Computed values

| Crystal | Space group | Case | Theory | Remark | Result |
|---|---|---|---|---|---|
| an N vacancy with added 2 H near the interface of Si3N4 on the polar faces of Al0.25Ga0.75N | - | 1.4 Å into the Al0.25Ga0.75N from interface 1, the metal face, (0001), of Al0.25Ga0.75N against Si3N4 | HSE06 | one site in one model; its depth differs with its charge | net spin moment (charge state +1) 0.00 μB |
| CH3NH2* → CH3* + NH2* on the Al/Cu-terminated θ-CuAl2(101) surface | - | - | r2SCAN+rVV10//rev-vdW-DF2 | the same calculation in rev-vdW-DF2 missed its lab check | activation barrier from the adsorbed reactant 1.78 eV; energy of the transition state relative to the gas-phase reactant 0.55 eV |
| otherwise H-covered Si(110) | - | gain peak (mostly the antisymmetric stretch of H bonded to B and Ge) in the infrared difference spectrum (after less before, reacting groups only, field normal to the surface, 20 cm-1 line width) of the step B2H6(g) → BH3* + BH3(g) (at two bonded surface atoms (bare Ge and bare Ge)), 1.3 nm² cell | r2SCAN+rVV10 | not checked against measurements; the product may have lower forms | infrared intensity gained (per cell, as that of one line of the same height) 22 km/mol |
| indium gallium oxide (amorphous, 1 In per 5 Ga) | - | Ga atom (bonded to 4 O at 1.81 to 1.89 Å) (the lower in coupling of 2 such), quenched sample no. 3, free of defects | LAK on r2SCAN geometries | such values missed their lab check; a learned potential made the glass; the sign means little, as η is near 1 | quadrupole coupling C_Q of ⁷¹Ga -18.1 MHz |
| amorphous oxide with a metal composition of In:Ga:Zn = 4:2:3 | - | O atom (bonded to 3 In; 3.51 Å from the defect) at an O vacancy holding one H (charge -1; as H on metal; the missing O was bonded to 3 In and 1 Zn; nearest metals In at 2.0 Å, In at 2.0 Å, Zn at 2.3 Å, In at 2.7 Å and Zn at 3.2 Å) | r2SCAN | such values missed their lab check; a learned potential made the glass; it may ionize in a larger cell; metals trap two of the electrons, and in HSE06 such forms are almost never as stable as charge +1 | quadrupole coupling C_Q of ¹⁷O 3.98 MHz; field-gradient asymmetry η 0.27 |
| the third intermediate in the aqueous cleavage of the Si-O bond of SiF3-OSn(OH)3 (a cluster model of a silicate of Sn) by OH⁻ | - | 3 further explicit waters, etchant at 1 mol/L, associative path; at this point: adduct | ωB97M-V/SMD//B3LYP-D4 | - | Si-O Wiberg bond order (bond to the leaving group) 0.48; intrinsic atomic orbital charge on the central Si 1.95 e; intrinsic atomic orbital charge on the leaving O -0.85 e |
| decomposition of surface-bound CH3CH2I to surface-bound CH3CHI and H on Ru(0001) with 9.8 coadsorbed CO per nm² | - | lateral cell area: 1.02 nm² | harmonic transition-state theory on optB88-vdW//rev-vdW-DF2 | the same calculation in rev-vdW-DF2 missed its lab check on clean surfaces' barriers; any barrier to entering the layer is left out; further bonds break past the saddle | log10 of the reaction probability per collision from the gas (300 °C, if the layer doesn't block it) -3.8 |
| RuCp2 adsorbed on α-quartz SiO2(0001) with 9.7 F per nm² | - | coverage 0.70 per nm², intact | r2SCAN+rVV10 | - | deformation energy of the surface 0.01 eV; deformation energy of the adsorbate 0.01 eV; interaction energy of the deformed adsorbate and surface -0.40 eV; nonlocal dispersion term of the adsorption energy -0.33 eV |
| indium gallium oxide (amorphous, 1 In per 2 Ga) | - | O atom (neighbours Ga at 1.85 Å (which has 4 O), Ga at 1.92 Å (4 O), Ga at 1.94 Å (5 O)), quenched, defect-free, sample ID 6, 1 eV broadening applied, energy calibrant: measured ZnO peak | r2SCAN with half a core hole | not checked against measurements; a learned potential made the glass | peak cross-section of the O K-edge absorption (1st of 3 peaks) 0.95 Mb; peak cross-section of the O K-edge absorption (2nd of 3 peaks) 1.23 Mb; peak cross-section of the O K-edge absorption (3rd of 3 peaks) 0.82 Mb |
| aqueous cleavage of the Si-As bond of SiH2(OH)-AsH2 (a cluster model of arsenic-doped silicon) by water (helped by NH3) | - | 3 additional explicit water molecules, 1 M etchant, associative mechanism | LC-ωPBE-D3(BJ)/SMD//B3LYP-D4 | this method missed its lab check | Gibbs energy barrier at 25 °C (largest rise from the reactants or any minimum reached first) 46.6 kJ/mol; log10 of the Eyring rate per bond in s⁻¹ (25 °C, 1 mol/L of etchant) 4.6 |
| 4H-SiC | P6_3mc, #186 | defect pair of a sulfur-on-carbon substitution and a vanadium-on-silicon substitution, 4H polytype, charge +2, spin 1/2, on the quasi-cubic site of C and the quasi-cubic site of Si, about Cs symmetry, nucleus: S with 3 Si at 2.19 to 2.20 Å and 1 V at 2.38 Å, part of the defect, 2.38 Å from the atom with the most spin | HSE06 | the isotropic part lacks core polarization | isotropic ³³S hyperfine coupling a -9.37 MHz; axial ³³S hyperfine coupling b (A∥ = a + 2b) -0.64 MHz |
| InGaZnO4 | - | oxygen recoil atom, layered, Ga/Zn ordering, b < a < c, PKA with 1 Ga and 3 In nearest neighbours, 182 atoms at 0 K, fired in the [-0.93 1 -0.13] direction, 51° from the closest bond, track passing 0.7 Å from the O atom 3.3 Å ahead, one simulation of a 20.6 eV kick | r2SCAN molecular dynamics | may be off, as a trajectory didn't conserve energy well | potential energy over the perfect crystal's (at 2.85 fs) 0.83 eV; potential energy over the perfect crystal's (at 4.28 fs) 1.76 eV; potential energy over the perfect crystal's (at 5.73 fs) 2.90 eV; potential energy over the perfect crystal's (at 8.73 fs) 5.15 eV; potential energy over the perfect crystal's (at 12.78 fs) 7.22 eV; potential energy over the perfect crystal's (at 19.1 fs) 10.96 eV |